DFT results

1. Si2H6 adsorbed on the F-precovered (16.9 nm⁻²), Si-terminated (112) surface of tetragonal WSi2, 1.24 nm² cell: r2SCAN+rVV10//rev-vdW-DF2 (remark: the same calculation in rev-vdW-DF2 missed its lab check on clean surfaces; the surface itself rearranges; the layer rearranges into a lower form than its reference; the layer has a lower arrangement that the search missed; may include a further rebuilding of the surface) adsorption energy (negative values indicate binding) -0.34 eV, adsorption energy penalty vs. the clean surface (positive = weaker binding) 0.04 eV
2. acetic acid adsorbed on bare tetragonal SrTiO3(001), SrO-ended, coverage 0.83 per nm², intact: HSE06-D3//r2SCAN+rVV10 (remark: the real surface's reconstruction is left out; at best metastable, as a reacted form is lower in r2SCAN+rVV10) E_ads (negative for stable adsorption) -1.94 eV
3. adsorbed N2 on Al-terminated NiAl(100): r2SCAN+rVV10//rev-vdW-DF2 (remark: the same calculation in rev-vdW-DF2 missed its lab check) adsorption energy (negative values indicate binding) -1.09 eV, E_f (vs. NH3(g), H2(g)) 0.90 eV
4. Rh(C2H4)2(O2C5H7) adsorbed on CO-precovered Rh(211) at 7.3 CO nm⁻², 1.78 nm² cell, acac: acetylacetonate: rev-vdW-DF2 (remark: this method missed its lab check on clean surfaces) adsorption energy (negative values indicate binding) -1.60 eV
5. H2 adsorbed on Ru(0001) precovered with 1.9 cod per nm², 1.59 nm² cell, cod: 1,5-cyclooctadiene: RPBE//rev-vdW-DF2 (remark: the same calculation in rev-vdW-DF2 missed its lab check on clean surfaces; an adsorbed state may be short-lived; only a state on top of the layer, and a chemisorbed one may have been missed) adsorption energy (negative values indicate binding) 0.01 eV
6. SiH2Cl2 on the fluorinated (0001) surface of wurtzite ZnO, bridging F density 5.6 nm⁻², coverage 0.92 per nm², intact: r2SCAN+rVV10 (remark: not checked against measurements; the slab has an unscreened polarization field; at best metastable, as a reacted form is lower in r2SCAN+rVV10; a bond of the surface opens) E_ads (negative for stable adsorption) -1.16 eV
7. GaN(0001) with NH2 on three of every four top Ga atoms and NH3 on the fourth, with adsorbed NF3, coverage 0.95 per nm², intact: rev-vdW-DF2//r2SCAN+rVV10 (remark: not checked against measurements; the slab has an unscreened polarization field) E_ads (negative for stable adsorption) -0.14 eV
8. HiPr-amd adsorbed on Al/Cu-terminated θ-CuAl2(101), HiPr-amd: N,N'-diisopropylacetamidine: rev-vdW-DF2 (remark: this method missed its lab check) adsorption energy (negative values indicate binding) -1.44 eV, E_form (ref. CH4(g), NH3(g), H2(g)) 5.26 eV
9. hexafluorobutadiene adsorbed on fluorinated bixbyite Y2O3(111), with 3.1 bridging F per nm², coverage 0.52 per nm², intact: RPBE-D3//r2SCAN+rVV10 (remark: not checked against measurements; at best metastable, as a reacted form is lower in r2SCAN+rVV10) E_ads (negative for stable adsorption) -1.40 eV
10. atomic N adsorbed on hydroxylated α-Al2O3(0001), with 5.1 terminal OH and 5.1 bridging OH per nm², coverage 0.73 per nm²: rev-vdW-DF2//r2SCAN+rVV10 (remark: not checked against measurements; at best metastable, as a reacted form is lower in r2SCAN+rVV10) E_ads (negative for stable adsorption) -0.14 eV, adsorption energy relative to ½ N2 5.02 eV
11. IrCp(CO)2 adsorbed on Ir(111) precovered with 7.4 O per nm², 1.61 nm² cell: r2SCAN+rVV10//rev-vdW-DF2 (remark: the same calculation in rev-vdW-DF2 missed its lab check on clean surfaces) adsorption energy (negative values indicate binding) -2.88 eV
12. Sc(Me-amd)3 adsorbed on Al/Sc-terminated Al3Sc(111) precovered with 2.0 Me-amd per nm², 2.03 nm² cell, Me-amd: N,N'-dimethylacetamidinate: rev-vdW-DF2 (remark: this method missed its lab check on clean surfaces) adsorption energy (negative values indicate binding) -0.78 eV
13. SiHCl3 adsorbed on I-precovered (6.5 nm⁻²) Si-terminated TaSi2(10-12), 1.53 nm² cell: r2SCAN+rVV10//rev-vdW-DF2 (remark: the same calculation in rev-vdW-DF2 missed its lab check on clean surfaces; the surface itself rearranges; an adsorbed state may be short-lived; the search may have missed a lower arrangement of the layer) adsorption energy (negative values indicate binding) -0.46 eV, adsorption energy penalty vs. the clean surface (positive = weaker binding) -0.05 eV
14. trisilylamine adsorbed on Si(111), with one Cl on each top Si atom, coverage 0.87 per nm², intact: r2SCAN+rVV10 (remark: not checked against measurements) E_ads (negative for stable adsorption) -0.34 eV
15. pyridine adsorbed on hydroxylated monoclinic ZrO2(001), with 7.5 bridging OH per nm², coverage 0.93 per nm², intact: rev-vdW-DF2//r2SCAN+rVV10 (remark: not checked against measurements) E_ads (negative for stable adsorption) -0.91 eV
16. pyridine adsorbed on α-cristobalite SiO2(101) with 4.9 Si-H per nm², coverage 0.61 per nm², intact: rev-vdW-DF2//r2SCAN+rVV10 (remark: not checked against measurements) E_ads (negative for stable adsorption) -0.31 eV
17. SiH2I2(ads) on Si0.5Ge0.5(100)-(2×1)-Cl, with two Cl per dimer, one on each atom, coverage 0.82 per nm², intact: r2SCAN+rVV10 (remark: not checked against measurements; one random arrangement of the alloy; at best metastable, as a reacted form is lower in r2SCAN+rVV10) E_ads (negative for stable adsorption) -0.33 eV
18. EtSH adsorbed on AlN(10-10), with one NH2 on each top Al and one H on each top N, coverage 1.08 per nm², intact: HSE06-D3//r2SCAN+rVV10 (remark: not checked against measurements) E_ads (negative for stable adsorption) -0.51 eV
19. SiF3CH3 adsorbed on Si/Ti-terminated Ti5Si3(0001): r2SCAN+rVV10//rev-vdW-DF2 (remark: the same calculation in rev-vdW-DF2 missed its lab check; run without spin, with rev-vdW-DF2's change with spin added; the program warned about an electronic state) adsorption energy (negative values indicate binding) -1.52 eV, formation energy ΔE_f with respect to gaseous CH4, SiH4, HF and H2 -5.64 eV
20. SiH2Cl2 adsorbed on Ge(111), with one Cl on each top Ge atom, coverage 0.80 per nm², intact: r2SCAN+rVV10 (remark: not checked against measurements) E_ads (negative for stable adsorption) -0.24 eV
21. Si2H6_ad on the NiSi(111) facet terminated by both Ni and Si and already bearing CH2CHCH2 at a surface density of 1.7 nm⁻², 1.16 nm² cell: rev-vdW-DF2 (remark: this method missed its lab check on clean surfaces; an adsorbed state may be short-lived; it may split as it lands) adsorption energy (negative values indicate binding) -0.48 eV
22. EtSH adsorbed on amorphous Ta2O5 with 4.7 OH per nm², coverage 0.79 per nm², intact: rev-vdW-DF2//r2SCAN+rVV10 (remark: not checked against measurements; one small patch, and a learned potential made the glass; the surface is metastable, as it has a lower form) E_ads (negative for stable adsorption) -0.79 eV
23. XeF2 adsorbed on bare hexagonal La2O3(0001), coverage 0.83 per nm², intact: r2SCAN+rVV10 (remark: not checked against measurements; at best metastable, as a reacted form is lower in r2SCAN+rVV10) E_ads (negative for stable adsorption) -0.57 eV
24. Si2H6 on fluorinated β-phase Ga2O3(010) with terminal and bridging F densities of 2.9 and 8.7 nm⁻², coverage 0.73 per nm², intact: ωB97M-V//r2SCAN+rVV10 (remark: not checked against measurements; the surface is metastable, as it has a lower form; at best metastable, as a reacted form is lower in r2SCAN+rVV10) E_ads (negative for stable adsorption) -0.88 eV